GaSi3Sn4Bi4 (space group Cm) was studied in PBEsol, where its incompressibility equals 47 GPa. Nb2SnPb3 (space group Fdd2) was studied in PBEsol, where its incompressibility equals 97 GPa.